Compound & Symmetry & Case & Functional & Remark & Result \\
\hline
Zr$_{6}$MoRh(100) surface & I4/mmm & 11.6 Å film & BEEF-vdW & doubtful: it includes the strain energy of another functional's geometry & surface energy 1.67 J m⁻² \\
beta-niobium hemicarbide & P-31m & sodium-on-niobium substitution, 1 in 18 & hybrid DFT (HSE06) & - & density of states within about 0.4 eV of the Fermi energy 0.373 states/eV per atom \\